Computed values

Ge6Rh7Yb4 (space group Im-3m), rhodium-site copper (4-fold site), site fraction 1/14 / GGA-PBEsol / near-EF spin polarization -17.57 % / largest on-site spin moment 0.201 μ_B
Br6HfTi (space group P-31m), neutral interstitial hydrogen, 24-atom supercell / r²SCAN+D3(BJ) / near-EF spin polarization 35.14 % / total magnetic moment per cell 2.903 μ_B / largest on-site spin moment 1.414 μ_B
Mn3Sn2 (10-11) surface (space group R-3m), t_film = 8.9 Å / GGA-PBEsol (remark: not the ground state; doubtful: the cells may be in different spin or electronic states, so their differences needn't come from the stated change) / near-EF spin polarization 27.08 % / largest on-site spin moment 2.021 μ_B
VCr2Mn (space group F-43m) / r²SCAN (remark: doubtful: the run may have ended in a false, metastable or unconverged electronic or spin state) / near-EF spin polarization 19.97 %
CoIr2Sc3Sn3 (space group P-62m), neutral tin-on-iridium antisite, 27-atom supercell / GGA-PBEsol / near-EF spin polarization -3.28 % / total magnetic moment per cell 0.675 μ_B / largest on-site spin moment 0.375 μ_B
cubic perovskite NiO3Sr, neutral nickel vacancy, 40-atom supercell / r²SCAN (remark: doubtful) / near-EF spin polarization -21.10 %
AgCo3 (11-20) surface (space group P-6m2), t_film = 5.2 Å / WC (remark: doubtful) / near-EF spin polarization -72.72 %
O6TaTiV2 (space group R3), vanadium-site tungsten (site 1 of 2), site fraction 1/8 / r²SCAN / near-EF spin polarization -27.51 % / total magnetic moment per cell 19 μ_B / largest on-site spin moment 2.162 μ_B
Br2ITi (space group Cmcm) / DFT-LDA (remark: doubtful) / near-EF spin polarization 14.01 %
Heusler NiRh2Sn / AM05 (remark: doubtful: the average over energy may be far from the value at the Fermi level itself, and can even change the other way) / near-EF spin polarization -43.29 %
InNb2Ti2, (010)-oriented slab, about 11 Å thick, orientation given in the ordered crystal's axes, with gallium in place of the outermost indium / r²SCAN (remark: doubtful) / near-EF spin polarization 11.95 % / largest on-site spin moment 1.288 μ_B
CoFe2MnNi2 (110) surface (space group P4mm), t_film = 5.2 Å / HSEsol (remark: doubtful) / near-EF spin polarization -11.33 %
MnNiSn (110) surface (space group F-43m), t_film = 10.2 Å / GGA-PBEsol (remark: doubtful) / near-EF spin polarization -6.64 %
CuMgPd2, (110)-oriented slab, approximately 11 Å thick, with Mn on the outermost Cu sites / vdW-DF (remark: doubtful) / near-EF spin polarization -17.55 %
Al2CrIr (110) surface (space group Fm-3m), t_film = 6.4 Å / r²SCAN (remark: doubtful) / near-EF spin polarization 0.29 %
Fe2Ge2Yb (100) surface (space group I4/mmm), t_film = 5.8 Å / GGA-PBEsol / near-EF spin polarization -23.44 % / largest on-site spin moment 1.814 μ_B